| Compound | Symmetry | Case | Functional | Remark | Defect formation energy [eV] |
|---|---|---|---|---|---|
| Ti₄C₃Bi | R3̄m | neutral Bi monovacancy, 32-atom supercell, elemental reference states | HSE06 | doubtful: it includes the strain energy of another functional's geometry | 0.0 |
| MgPtSn | F-43m | neutral Pt vacancy, 24-atom cell, from the pure elements | optB86b-vdW | doubtful: it includes the strain energy of another functional's geometry | 2.2 |
| Sb₃AsTe₃ | C2/m | neutral Sb on the As site, 42-atom supercell, elemental reference states | r2SCAN+D3(BJ) | doubtful: it includes the strain energy of another functional's geometry | -0.3 |
| Sc₃Cu₂Al | P4/mmm | neutral Al on the Sc site (8-fold site), 24-atom supercell, elemental reference states | HSE06 | doubtful: it includes the strain energy of another functional's geometry | 0.1 |
| Cs₃Au₂I | P4/mmm | neutral I monovacancy, 24-atom supercell, elemental reference states | MACE-MPA-0 (machine-learned potential) | - | 3.2 |
| GaAlB₂P₄ | Cm | neutral B monovacancy (site 1 of 2), 32-atom supercell, elemental reference states | r²SCAN | - | 3.4 |
| HfGe₂Si₃N₈ | C2/m | neutral Ge on the Si site (4-fold site), 56-atom supercell, elemental reference states | MACE-MPA-0 (machine-learned potential) | - | 1.7 |
| Sn₂In₃AuS₈ | R3m | neutral Sn monovacancy (4-fold site), 28-atom supercell, elemental reference states | PBEsol | - | 0.7 |